Calculated properties

Q: What does PBE0-D3(BJ)//ωB97X-D3(BJ) give for the entrance-channel complex of the gas-phase RuF5 + SiH3N(CH3)2 → Ru(N(CH3)2)F4 + SiH3F exchange reaction (quartet) (remark: not checked against measurements)?
A: The enthalpy relative to the separated reactants at 298 K is -212.8 kJ/mol.

Task: estimate the PW6B95-D3(BJ)//ωB97X-D3(BJ) result for the pre-reaction complex of the gas-phase ligand exchange RhCl(PF3)2 + Al(C2H5)3 → Rh(C2H5)(PF3)2 + Al(C2H5)2Cl (singlet) (remark: not checked against measurements).
Answer: enthalpy relative to the separated reactants at 298 K -148.7 kJ/mol

Task: estimate the ωB97M-V//ωB97X-D3(BJ) result for the reactant complex of the gas-phase oxidative addition Rh(hfac)(CO) + SiH2Cl2 → Rh(SiH2Cl)(hfac)Cl(CO) (singlet; hfac: hexafluoroacetylacetonate) (remark: not checked against measurements).
Answer: enthalpy relative to the separated reactants at 298 K -90.8 kJ/mol

Q: What does r²SCAN-D4//ωB97X-D3(BJ) give for the reactant complex of the gas-phase ligand exchange Ni(CH2CHCH2)Cp + Ga(CH3)3 → Ni(CH3)Cp + Ga(CH2CHCH2)(CH3)2 (singlet) (remark: not checked against measurements)?
A: The enthalpy relative to the separated reactants at 298 K is -24.2 kJ/mol.

Task: estimate the PW6B95-D3(BJ)//ωB97X-D3(BJ) result for an intermediate of the gas-phase reaction Mo(N(CH3)2)4 + cyclo[NHSiH2NHSiH2] → Mo(NHSiH2NHSiH2N(CH3)2)(N(CH3)2)3 (singlet, whose only reacting bonds are the old Mo-N and the old Si-N and the new Si-N, off the path; second reactant: a molecular model of a silazane ring of two Si; surface modeled: silicon nitride) (remark: not checked against measurements; a structure keeps a stray imaginary mode).
Answer: enthalpy relative to the separated reactants at 298 K -48.6 kJ/mol

Task: estimate the r²SCAN-D4//ωB97X-D3(BJ) result for the pre-reaction complex of the gas-phase ligand exchange RuOF4 + SiH2Cl2 → RuOClF3 + SiH2ClF (singlet) (remark: not checked against measurements).
Answer: enthalpy relative to the separated reactants at 298 K -11.2 kJ/mol

Task: estimate the PW6B95-D3(BJ)//ωB97X-D3(BJ) result for the reactant complex of the gas-phase oxidative addition TaHCp2 + Si2H6 → TaH(SiH3)2Cp2 (triplet) (remark: not checked against measurements; strong spin-orbit coupling is left out).
Answer: enthalpy relative to the separated reactants at 298 K -19.2 kJ/mol

Task: estimate the ωB97M-V//ωB97X-D3(BJ) result for the reactant complex of the gas-phase protolysis Cu(iPr-amd) + H2O2 → Cu(OOH) + HiPr-amd (singlet; HiPr-amd: N,N'-diisopropylacetamidine, iPr-amd: N,N'-diisopropylacetamidinate) (remark: not checked against measurements).
Answer: enthalpy relative to the separated reactants at 298 K -97.4 kJ/mol

Q: What does PW6B95-D3(BJ)//ωB97X-D3(BJ) give for the reactant complex of the gas-phase protolysis TiCpCl3 + N2H4 → Ti(NH2NH)Cl3 + CpH (singlet) (remark: not checked against measurements)?
A: The enthalpy relative to the separated reactants at 298 K is -50.9 kJ/mol.

Task: estimate the r²SCAN-D4//ωB97X-D3(BJ) result for the product complex of the gas-phase protolysis Nb(N(CH3)2)5 + CH3OH → Nb(N(CH3)2)4(CH3O) + HN(CH3)2 (singlet) (remark: not checked against measurements).
Answer: enthalpy relative to the separated reactants at 298 K -103.0 kJ/mol

Task: estimate the PW6B95-D3(BJ)//ωB97X-D3(BJ) result for the reactant complex of the gas-phase protolysis Ru(Me-amd)2(CO)2 + CH3OH → Ru(Me-amd)(CH3O)(CO)2 + HMe-amd (singlet; HMe-amd: N,N'-dimethylacetamidine, Me-amd: N,N'-dimethylacetamidinate) (remark: not checked against measurements).
Answer: enthalpy relative to the separated reactants at 298 K -23.9 kJ/mol

Task: estimate the ωB97M-V//ωB97X-D3(BJ) result for an intermediate minimum on the potential energy surface for the gas-phase ligand exchange CuI + TiCl4 → CuCl + TiCl3I (singlet, with both the old and the new bonds) (remark: not checked against measurements).
Answer: enthalpy relative to the separated reactants at 298 K -43.9 kJ/mol

Task: estimate the ωB97M-V//ωB97X-D3(BJ) result for the reactant complex of the gas-phase insertion ReCl5 + SiH2 → Re(SiH2Cl)Cl4 (triplet) (remark: not checked against measurements; strong spin-orbit coupling is left out).
Answer: enthalpy relative to the separated reactants at 298 K -125.5 kJ/mol

Q: What does PW6B95-D3(BJ)//ωB97X-D3(BJ) give for a gas-phase intermediate on the protolysis route from Ta(OH)2Br3 + H2O to Ta(OH)3Br2 + HBr (singlet, whose only reacting bonds are the old H-O and the new Ta-O) (remark: not checked against measurements)?
A: The enthalpy relative to the separated reactants at 298 K is -1.5 kJ/mol.

Q: What does ωB97M-V//ωB97X-D3(BJ) give for the reactant complex of the gas-phase ligand exchange GeCl3CH3 + Al(CH3)3 → GeCl2(CH3)2 + Al(CH3)2Cl (singlet) (remark: not checked against measurements)?
A: The enthalpy relative to the separated reactants at 298 K is -27.8 kJ/mol.

Q: What does PBE0-D3(BJ)//ωB97X-D3(BJ) give for the reactant complex of the gas-phase abstraction Al(CH3CH(CH3)O)(CH3)2 + NH2 → Al(CH3CH(CH3)O)(CH2)(CH3) + NH3 (doublet) (remark: not checked against measurements)?
A: The enthalpy relative to the separated reactants at 298 K is -121.7 kJ/mol.

Task: estimate the PBE0-D3(BJ)//ωB97X-D3(BJ) result for the reactant complex for gas-phase oxidative addition of H2O to Mo(CH2CHCHCH2)2 to give MoH(CH2CHCHCH2)2(OH) (triplet) (remark: not checked against measurements).
Answer: enthalpy relative to the separated reactants at 298 K -26.1 kJ/mol

Task: estimate the PBE0-D3(BJ)//ωB97X-D3(BJ) result for the reactant complex (RC) of the protolysis Rh(CH3O)2F4(g) + CH3OH(g) → Rh(CH3O)3F3(g) + HF(g) (quartet) (remark: not checked against measurements).
Answer: enthalpy relative to the separated reactants at 298 K -53.0 kJ/mol

Task: estimate the r²SCAN-D4//ωB97X-D3(BJ) result for the gas-phase WH2Cl4 + AlH3 ligand-exchange product complex before dissociation into WH3Cl3 and AlH2Cl (singlet) (remark: not checked against measurements).
Answer: enthalpy relative to the separated reactants at 298 K -224.2 kJ/mol

Task: estimate the PBE0-D3(BJ)//ωB97X-D3(BJ) result for the reactant complex of the gas-phase abstraction MoH2(EtCp)2 + NH2 → MoH(EtCp)2 + NH3 (doublet) (remark: not checked against measurements).
Answer: enthalpy relative to the separated reactants at 298 K -16.1 kJ/mol

Q: What does ωB97M-V//ωB97X-D3(BJ) give for an intermediate of the gas-phase ligand exchange Cu(dmap)2 + SiH3N(CH3)2 → Cu(N(CH3)2)(dmap) + SiH3OCH(CH2N(CH3)2)(CH3) (doublet, with both the old and the new bonds; dmap: 1-dimethylamino-2-propoxide) (remark: not checked against measurements)?
A: The enthalpy relative to the separated reactants at 298 K is -42.3 kJ/mol.

Task: estimate the r²SCAN-D4//ωB97X-D3(BJ) (ωB97X-V for some structures) result for the reactant complex for gas-phase oxidative addition of PH3 to Ni(CO)3 to give NiH(PH2)(CO)3 (singlet) (remark: not checked against measurements).
Answer: enthalpy relative to the separated reactants at 298 K -104.0 kJ/mol

Q: What does ωB97M-V//ωB97X-D3(BJ) give for the reactant complex of the gas-phase ligand exchange Ru(Me-amd)2(CO)2 + SiH2I2 → Ru(Me-amd)I(CO)2 + SiH2IN(C(CH3)(NCH3))(CH3) (singlet; Me-amd: N,N'-dimethylacetamidinate) (remark: not checked against measurements)?
A: The enthalpy relative to the separated reactants at 298 K is -59.1 kJ/mol.

Task: estimate the PBE0-D3(BJ)//ωB97X-D3(BJ) result for the reactant complex of the gas-phase ligand exchange Pt(CH2CHCH2)2 + AlH3 → PtH(CH2CHCH2) + AlH2(CH2CHCH2) (singlet) (remark: not checked against measurements).
Answer: enthalpy relative to the separated reactants at 298 K -73.8 kJ/mol

Q: What does ωB97M-V//ωB97X-D3(BJ) give for the reactant complex of the gas-phase reaction Mo(cyclo[CH2CHCHCHCHCHCH])(CO)2 + Si(OH)(NH2)3 → MoH(cyclo[CH2CHCHCHCHCHCH])(OSi(NH2)3)(CO)2 (singlet; second reactant: a molecular model of a silanol on nitride; surface modeled: silicon nitride) (remark: not checked against measurements)?
A: The enthalpy relative to the separated reactants at 298 K is -130.0 kJ/mol.

Task: estimate the PW6B95-D3(BJ)//ωB97X-D3(BJ) result for the pre-reaction complex of the gas-phase ligand exchange HfH3Cl + AlH3 → HfH4 + AlH2Cl (singlet) (remark: not checked against measurements).
Answer: enthalpy relative to the separated reactants at 298 K -190.7 kJ/mol

Q: What does PW6B95-D3(BJ)//ωB97X-D3(BJ) give for the reactant complex (RC) of the protolysis Zr(CH3O)3Cl(g) + CH3OH(g) → Zr(CH3O)4(g) + HCl(g) (singlet) (remark: not checked against measurements)?
A: The enthalpy relative to the separated reactants at 298 K is -48.5 kJ/mol.

Task: estimate the r²SCAN-D4//ωB97X-D3(BJ) result for the gas-phase Ta(CH3)Cl4 + Al(CH3)3 ligand-exchange product complex before dissociation into Ta(CH3)2Cl3 and Al(CH3)2Cl (singlet) (remark: not checked against measurements).
Answer: enthalpy relative to the separated reactants at 298 K -88.3 kJ/mol

Q: What does ωB97M-V//ωB97X-D3(BJ) give for the reactant complex of the gas-phase abstraction Pt(CH3)2(cod) + NH2 → Pt(cyclo[CH2CH2CHCHCH2CHCHCH])(CH3)2 + NH3 (doublet; cod: 1,5-cyclooctadiene) (remark: not checked against measurements)?
A: The enthalpy relative to the separated reactants at 298 K is -34.0 kJ/mol.

Q: What does r²SCAN-D4//ωB97X-D3(BJ) give for the reactant complex of the gas-phase ligand exchange Cu(acac)2 + AlI3 → Cu(acac)I + Al(acac)I2 (doublet; acac: acetylacetonate) (remark: not checked against measurements)?
A: The enthalpy relative to the separated reactants at 298 K is -145.7 kJ/mol.

Task: estimate the PW6B95-D3(BJ)//ωB97X-D3(BJ) result for the pre-reaction complex of the gas-phase ligand exchange Mo(CH3)3Cl2 + Al(CH3)3 → Mo(CH3)4Cl + Al(CH3)2Cl (doublet) (remark: not checked against measurements).
Answer: enthalpy relative to the separated reactants at 298 K -46.8 kJ/mol

Q: What does PW6B95-D3(BJ)//ωB97X-D3(BJ) give for an intermediate minimum on the potential energy surface for the gas-phase ligand exchange TaI5 + TiCl4 → TaClI4 + TiCl3I (singlet, with both the old and the new bonds) (remark: not checked against measurements)?
A: The enthalpy relative to the separated reactants at 298 K is -52.5 kJ/mol.